Calculated properties

compound; space group; method; lowest optical phonon at the zone centre (negative if imaginary) [cm⁻¹]
NaAg2Cl3; I4/mmm; PET-OMAD-S+D3(BJ) (machine-learned potential); 27.19